Q: What does MS-PBEl give for Hf4CuZnGa2 intermetallic (space group R-3m, No. 166)?
A: The DOS within ~0.4 eV of E_F is 0.612 states/eV per atom.

Task: estimate the PBEsol result for A15 V3Pt (space group Pm-3n).
Answer: enthalpy of formation -0.45 eV per atom

Q: What does SCAN give for MoCs2I3Br3 (space group P3m1, No. 156) (periodic 1/1 multilayer)?
A: The magnetic moment is 0.22 Bohr magnetons per atom.

Task: estimate the mBEEF result for Ni2PdPtSi2 (nickel palladium platinum silicide) (space group P21/m, No. 11) (periodic 2/2 multilayer) (remark: doubtful: it includes the strain energy of another functional's geometry).
Answer: enthalpy of formation -0.68 eV per atom

Q: What does r2SCAN give for Ag2Cd2InGa intermetallic (space group Pm, No. 6)?
A: The average distance between Cd and its 12 nearest neighbours is 3.088 angstrom.

Q: What does PBEsol give for MgZnC (magnesium zinc carbide) (space group P3m1, No. 156) (periodic 3/3 multilayer)?
A: The CBM effective mass is 0.05 m_e.

Task: estimate the r2SCAN result for Ga2Y6CN (space group P4/mmm, No. 123) (periodic 1/1 multilayer).
Answer: calculated density 5.261 g cm⁻³, mean NN distance 2.587 angstrom, a-axis lattice constant 4.795 angstrom, c 9.592 angstrom, average distance between N and its 6 nearest neighbours 2.394 angstrom and average distance between C and its 6 nearest neighbours 2.402 angstrom

Task: estimate the LDA result for CuLiSiS3 (space group P1, No. 1) (periodic 1/1 multilayer) (remark: doubtful: it includes the strain energy of another functional's geometry).
Answer: enthalpy of formation -0.86 eV per atom

Task: estimate the HSE12 result for TaTeS3 (space group Ama2).
Answer: calculated E_g 0.00 eV

Q: What does SCAN give for post-perovskite MgGeO3 (space group Cmcm) (remark: doubtful: it includes the strain energy of another functional's geometry)?
A: The enthalpy of formation is -2.28 eV per atom.
Measurements on MgGeO3 (phase not stated) find a formation enthalpy of -1208.3 kJ/mol (298 K).

Q: What does PET-OMat-S (machine-learned potential) give for GdIr3C (space group Pm-3m)?
A: The G_H is 74.87 GPa, the polycrystalline Young's modulus (Hill) is 202.6 GPa, the elastic tensor component C11 is 314.4 GPa, the elastic tensor component C12 is 187.9 GPa, the elastic tensor component C44 is 83.78 GPa and the highest Γ-point phonon frequency of the simulation cell is 362.2 cm-1.

Task: estimate the HSE06 result for YBiO3 (yttrium bismuth oxide) (space group P-3m1, No. 164) (periodic 2/2 multilayer).
Answer: volume 14.3 Å³ per atom

Task: estimate the r2SCAN+SOC result for Ga3In3As2Sb4 (space group C222, No. 21) (periodic 1/1 multilayer).
Answer: calculated E_g 0.00 eV

Q: What does PET-OMat-S (machine-learned potential) give for PdPtSi (palladium platinum silicide) (space group P63mc, No. 186)?
A: The bulk elastic modulus is 162 GPa.

Q: What does SG4 give for HfTaSi (hafnium tantalum silicide) (space group Pnma, No. 62)?
A: The volume is 17.2 Å³ per atom.

Q: What does PBEsol give for NiSi2 (nickel silicide) (space group Fm-3m, No. 225)?
A: The bulk elastic modulus is 159 GPa.

Task: estimate the r2SCAN result for Eu2HFCl2 (space group P-4m2, No. 115) (periodic 1/1 multilayer).
Answer: max. atomic spin moment m_s 6.589 μB

Task: estimate the r2SCAN result for CoPb2 intermetallic (space group I4/mcm, No. 140).
Answer: calculated E_g 0.00 eV

Q: What does HISS+SOC give for Nb2Ir3Ru3 (space group P-6m2) (1 + 1 superlattice)?
A: The DOS within ~0.4 eV of E_F is 0.573 states/eV per atom.

Q: What does HSE06 give for Mg3Cd3S2Te4 (space group Cm)?
A: The calculated E_g is 1.99 eV.

Q: What does vdW-DF2 give for Sc4SbAsS2 (space group R-3m, No. 166) (periodic 1/1 multilayer)?
A: The DOS within ~0.4 eV of E_F is 0.473 states/eV per atom.

Q: What does r2SCAN give for NbCu2Al intermetallic (space group P4/mmm, No. 123)?
A: The DOS within ~0.4 eV of E_F is 0.506 states/eV per atom.

Task: estimate the r2SCAN result for Cu2NaKTeSe (space group P3m1, No. 156) (periodic 1/1 multilayer).
Answer: G_H 22.35 GPa, polycrystalline Young's modulus (Hill) 55.90 GPa, highest Γ-point phonon frequency of the simulation cell 218.5 cm-1, Hill-averaged Poisson ratio 0.250, longitudinal acoustic velocity (polycrystalline average) 3.842 km/s and polycrystalline shear wave velocity 2.217 km/s

Task: estimate the SevenNet-l3i5 (machine-learned potential) result for BaSrAu2Si2 (barium strontium gold silicide) (space group P-6m2, No. 187) (periodic 1/1 multilayer).
Answer: volume 26.5 Å³ per atom